Zn2Ir2FeMnTa2 (P-4m2) was studied in r2SCAN, where its Ta–Fe nearest-neighbor distance equals 2.63 angstrom, its Ta–Ir nearest-neighbor distance equals 2.63 angstrom, its Fe–Zn nearest-neighbor distance equals 2.65 angstrom, its Ir–Zn nearest-neighbor distance equals 2.65 angstrom and its Mn–Zn nearest-neighbor distance equals 2.68 angstrom.
Within r2SCAN+U, VCs3F6 (R-3m) is found to have a V–F nearest-neighbor distance of 1.95 angstrom and a Cs–F nearest-neighbor distance of 2.89 angstrom.
Within r2SCAN, WScB4 (Immm) is found to have a nearest-neighbour B–B distance of 1.74 angstrom, a Sc–B nearest-neighbor distance of 2.42 angstrom and a W–B nearest-neighbor distance of 2.43 angstrom.
Cs3SmU2S6 (C2/m) was studied in r2SCAN+rVV10, where its Sm–S nearest-neighbor distance equals 2.83 angstrom, its U–S nearest-neighbor distance equals 2.83 angstrom and its Cs–S nearest-neighbor distance equals 3.48 angstrom.